{"formula": "AsBiFeS", "sg": "P4/nmm", "xc": "SevenNet-l3i5 (machine-learned potential)", "formation energy [eV per atom]": 0.1}